Computed values

Formula; Space group; System; Method; Remark; Result
LiNbIrGa; F-43m, #216; -; vdW-DF-C09; -; "direction-averaged hole mass mh (harmonic mean) 0.243 m₀; GH 89.60 GPa; E_VRH 231.7 GPa; elastic stiffness coefficient c11 251.7 GPa; elastic stiffness coefficient c12 154.2 GPa"
CsSrCO3F; P-6m2, #187; -3% (11-20) biaxial strain, out-of-plane dimension fixed; DFT-r2SCAN; doubtful; direction-averaged hole mass mh (harmonic mean) 2.004 m₀
Cs3AsS4; I-43m; -; DFT-r2SCAN; -; direction-averaged hole mass mh (harmonic mean) 2.607 m₀
Au2N2C2SO; Pm, #6; using the Ag2N2C2SO cell parameters; rev-vdW-DF2; doubtful; direction-averaged hole mass mh (harmonic mean) 1.416 m₀
orthorhombic-I ZrO2; Pbca; -1.6% biaxial strain in the (001) plane; DFT-PBEsol; doubtful; direction-averaged hole mass mh (harmonic mean) 2.918 m₀
K2Ti4O9; C2/m, #12; +1.2% strain applied along the [010] axis; DFT-HSE06; doubtful; direction-averaged hole mass mh (harmonic mean) 4.544 m₀
La6UO12; R-3, #148; biaxially strained by +1.5% in the (0001) plane; DFT-PBEsol; doubtful; direction-averaged hole mass mh (harmonic mean) 3.335 m₀
CsRbK2Cl4; P2/m, #10; -; AM05; doubtful; direction-averaged hole mass mh (harmonic mean) 1.950 m₀
C4H20Cl6Ir2O6; P-1; -3% uniaxial strain along [100]; r²SCAN+D3(BJ); doubtful; direction-averaged hole mass mh (harmonic mean) 6.968 m₀
C4H4GaI3N2; P-1, #2; biaxially strained by +1.6% in the (001) plane; HSE06+D3(BJ); doubtful; direction-averaged hole mass mh (harmonic mean) 1.954 m₀
InScZnO4; R3m, #160; -; DFT-PBEsol; -; "direction-averaged hole mass mh (harmonic mean) 1.922 m₀; GH 53.22 GPa; E_VRH 143.3 GPa; elastic stiffness coefficient c11 248.6 GPa; elastic stiffness coefficient c12 155.6 GPa"
KLiCdO2; C2/m, #12; -; DFT (LDA); doubtful; direction-averaged hole mass mh (harmonic mean) 2.290 m₀